Os4Al13 (space group #12), crystal structure from r²SCAN, cell edges b, c, a in order of increasing length by r2SCAN + SOC + Boltzmann transport with a constant relaxation time (remark: the same calculation in r2SCAN missed its lab check on Hall coefficients for a constant mean free path; so anisotropic that a polycrystal's value can lie far from the mean) -> 295 K ordinary Hall coeff. (low field, avg. over directions, − for electrons, + for holes) 6.79 ×10⁻¹⁰ m³/C
Sc2Rh5GaB2 (space group P4/mbm), r2SCAN structure by r2SCAN + SOC + Boltzmann transport with a constant mean free path (remark: the same calculation in r2SCAN missed its lab check; so anisotropic that a polycrystal's value can lie far from the mean) -> weak-field ordinary Hall coefficient at 295 K with the magnetic field along the a axis 13.5 ×10⁻¹⁰ m³/C, ordinary part of the weak-field Hall coefficient at 295 K for H//c (R_H < 0 if electron-like) 12.6 ×10⁻¹⁰ m³/C, 295 K ordinary Hall coeff. (low field, avg. over directions, − for electrons, + for holes) 13.2 ×10⁻¹⁰ m³/C
Y3Ni4B4C3 (space group I4/mmm), r2SCAN structure by r2SCAN + SOC + Boltzmann transport with a constant relaxation time (remark: the same calculation in r2SCAN missed its lab check on Hall coefficients for a constant mean free path) -> weak-field ordinary Hall coefficient at 295 K with the magnetic field along the a axis -5.24 ×10⁻¹⁰ m³/C, ordinary part of the weak-field Hall coefficient at 295 K for H//c (R_H < 0 if electron-like) -4.83 ×10⁻¹⁰ m³/C, 295 K ordinary Hall coeff. (low field, avg. over directions, − for electrons, + for holes) -5.10 ×10⁻¹⁰ m³/C
Pd2Be (space group I4/mmm) by r2SCAN + Boltzmann transport with electron-phonon scattering (remark: this method missed its lab check on Hall coefficients for a constant mean free path) -> weak-field ordinary Hall coefficient at 295 K with the magnetic field along the a axis -0.792 ×10⁻¹⁰ m³/C, ordinary part of the weak-field Hall coefficient at 295 K for H//c (R_H < 0 if electron-like) 0.121 ×10⁻¹⁰ m³/C, 295 K ordinary Hall coeff. (low field, avg. over directions, − for electrons, + for holes) -0.488 ×10⁻¹⁰ m³/C, lattice-scattering-limited Hall mobility at 295 K based on averages over directions 15 cm² V⁻¹ s⁻¹
IrGe (space group Pnma), r2SCAN structure, axes b < a < c by PBEsol + Boltzmann transport with a constant relaxation time (remark: the same calculation in r2SCAN missed its lab check on Hall coefficients for a constant mean free path; so anisotropic that a polycrystal's value can lie far from the mean) -> weak-field ordinary Hall coefficient at 295 K with the magnetic field along the a axis 1.06 ×10⁻¹⁰ m³/C, 295 K ordinary Hall coeff. (low field, B along b, − for electrons, + for holes) -0.149 ×10⁻¹⁰ m³/C, ordinary part of the weak-field Hall coefficient at 295 K for H//c (R_H < 0 if electron-like) 1.46 ×10⁻¹⁰ m³/C, 295 K ordinary Hall coeff. (low field, avg. over directions, − for electrons, + for holes) 0.790 ×10⁻¹⁰ m³/C
KRh2P2 (space group #139), r2SCAN lattice parameters and atomic positions by r2SCAN + Boltzmann transport with a constant relaxation time (remark: this method missed its lab check on Hall coefficients for a constant mean free path; a component's sign depends on the scattering that is assumed; so anisotropic that a polycrystal's value can lie far from the mean) -> weak-field ordinary Hall coefficient at 295 K with the magnetic field along the a axis 1.31 ×10⁻¹⁰ m³/C, ordinary part of the weak-field Hall coefficient at 295 K for H//c (R_H < 0 if electron-like) -5.09 ×10⁻¹⁰ m³/C, 295 K ordinary Hall coeff. (low field, avg. over directions, − for electrons, + for holes) -0.821 ×10⁻¹⁰ m³/C
NaGe6As6 (space group #12), crystal structure from r²SCAN, cell edges b, c, a in order of increasing length by LAK + Boltzmann transport with a constant relaxation time (remark: the same calculation in r2SCAN missed its lab check on Hall coefficients for a constant mean free path; a component's sign depends on the scattering that is assumed; so anisotropic that a polycrystal's value can lie far from the mean) -> 295 K ordinary Hall coeff. (low field, avg. over directions, − for electrons, + for holes) -7.76 ×10⁻¹⁰ m³/C
CaRh2P2 (space group #139), r2SCAN lattice parameters and atomic positions by r2SCAN + Boltzmann transport with a constant mean free path (remark: this method missed its lab check; the bands' parts of the mean Hall coefficient nearly cancel, so unequal scattering could change even its sign; so anisotropic that a polycrystal's value can lie far from the mean) -> weak-field ordinary Hall coefficient at 295 K with the magnetic field along the a axis 0.987 ×10⁻¹⁰ m³/C, ordinary part of the weak-field Hall coefficient at 295 K for H//c (R_H < 0 if electron-like) 2.32 ×10⁻¹⁰ m³/C, 295 K ordinary Hall coeff. (low field, avg. over directions, − for electrons, + for holes) 1.43 ×10⁻¹⁰ m³/C
Mg2Ir5ZnB2 (space group #127), r2SCAN lattice parameters and atomic positions by HSE06 + Boltzmann transport with a constant relaxation time (remark: the same calculation in r2SCAN missed its lab check on Hall coefficients for a constant mean free path; a component's sign depends on the scattering that is assumed; so anisotropic that a polycrystal's value can lie far from the mean) -> weak-field ordinary Hall coefficient at 295 K with the magnetic field along the a axis 1.47 ×10⁻¹⁰ m³/C, ordinary part of the weak-field Hall coefficient at 295 K for H//c (R_H < 0 if electron-like) 1.39 ×10⁻¹⁰ m³/C, 295 K ordinary Hall coeff. (low field, avg. over directions, − for electrons, + for holes) 1.45 ×10⁻¹⁰ m³/C
Li2PtIn (space group #216) by r2SCAN + Boltzmann transport with electron-phonon scattering (remark: this method missed its lab check on Hall coefficients for a constant mean free path) -> weak-field ordinary Hall coefficient at 295 K 1.01 ×10⁻¹⁰ m³/C, 295 K carrier Hall mobility (phonon scattering only) 11 cm² V⁻¹ s⁻¹
LaRh2Ge2 (space group #139), r2SCAN lattice parameters and atomic positions by PBEsol + Boltzmann transport with a constant relaxation time (remark: the same calculation in r2SCAN missed its lab check on Hall coefficients for a constant mean free path; a component's sign depends on the scattering that is assumed; so anisotropic that a polycrystal's value can lie far from the mean) -> weak-field ordinary Hall coefficient at 295 K with the magnetic field along the a axis 4.70 ×10⁻¹⁰ m³/C, ordinary part of the weak-field Hall coefficient at 295 K for H//c (R_H < 0 if electron-like) 2.27 ×10⁻¹⁰ m³/C, 295 K ordinary Hall coeff. (low field, avg. over directions, − for electrons, + for holes) 3.89 ×10⁻¹⁰ m³/C
Bi4I (space group #12), crystal structure from r²SCAN, cell edges b, c, a in order of increasing length by LAK + Boltzmann transport with a constant relaxation time (remark: the same calculation in r2SCAN missed its lab check on Hall coefficients for a constant mean free path; without dispersion, so weakly bound layers or chains may lie too far apart; the mean Hall coefficient's sign depends on the scattering that is assumed; so anisotropic that a polycrystal's value can lie far from the mean) -> 295 K ordinary Hall coeff. (low field, avg. over directions, − for electrons, + for holes) -7.62 ×10⁻¹⁰ m³/C